Computed values

## TaN (#189), phosphorus interstitial, ground-state configuration, P substitutes on the N sublattice and kicks the N atom out, 5 N + 5 Ta nearest neighbours, N atoms displaced from ideal positions
r²SCAN results
ħω_min of the three P normal modes (frozen host): 58 meV
intermediate ħω of the three localized P modes in a rigid host lattice: 63 meV
highest vibrational mode energy ħω of P (host atoms fixed): 65 meV

## IrO$_2$ (#136), bound P–vacancy pair, with the vacancy on the O site,, P coordinated by 3 Ir and 1 O
r²SCAN results
ħω_min of the three P normal modes (frozen host): 35 meV
intermediate ħω of the three localized P modes in a rigid host lattice: 68 meV
highest vibrational mode energy ħω of P (host atoms fixed): 84 meV